Au1 Mn1 O3(100) surface [P2₁/m, monoclinic] (17.8 Å film) was studied in PET-OMat-S (machine-learned potential) (remark: not the ground state), where its γ_surf equals 0.99 J m-2. LuCoO₃ perovskite(100) surface [Pnma, orthorhombic] (8.1 Å film) was studied in CHGNet 0.3.0 (machine-learned potential), where its γ_surf equals 0.79 J m-2. Within r2SCAN, Al4 Mg2 Sr3(110) surface [C2/m, monoclinic] (8.8 Å film) (remark: doubtful: it includes the strain energy of another functional's geometry) is found to have a γ_surf of 0.54 J m-2. Au1 Pd1 Sc1 Zn1(110) surface [F4̄3m, cubic] (13.5 Å film) was studied in r2SCAN, where its γ_surf equals 1.22 J m-2. Within SevenNet-0 (machine-learned potential), Au2 N1 Sr4(100) surface [I4/mmm, tetragonal] (7.6 Å film) is found to have a γ_surf of 0.30 J m-2. Mg1 O4 S1(110) surface [I4₁/amd, tetragonal] (11.6 Å film) was studied in r²SCAN+rVV10, where its γ_surf equals 0.73 J m-2. Bi1 Li1 Sn3 Te5(112̄0) surface [R3m, rhombohedral] (4.4 Å film) was studied in N12 (remark: doubtful: it includes the strain energy of another functional's geometry), where its γ_surf equals 0.12 J m-2. Ag1 Cl7 Rb2(010) surface [C2/m, monoclinic] (6.9 Å film) was studied in PET-OMAD-S (machine-learned potential), where its γ_surf equals 0.10 J m-2.